Simulation summary

r²SCAN+rVV10 gives the band of the scissor of AsH2 bonded to Si (one mode per cell) at the reacting site after the step AsH3(g) → AsH2* + H* (at an adatom and the nearest rest atom (bare Si and bare Si)) on clean Si(111)-2×2 with adatoms (cell area 1.5 nm²) (remark: not checked against measurements; the product may have lower forms) an IR intensity per cell from the dynamic dipole normal to the surface of 2.1 km/mol.

rev-vdW-DF2 predicts that the band of the antisymmetric Si-N stretch of NH bonded to two Si (one mode per cell) at the reacting site before the step N-H* + HfCl4 → N-HfCl3* + HCl on β-Si3N4(0001) with 6.0 NH2 and 6.0 NH per nm² (1.5 nm² cell) (remark: not checked against measurements; less sure, as it couples to atoms that were held) has an IR intensity per cell from the dynamic dipole normal to the surface of 2.4 km/mol.